DFT results

* Ti6B2C3O2 [R-3m, no. 166]: DFT-r2SCAN computed bandgap 0.00 eV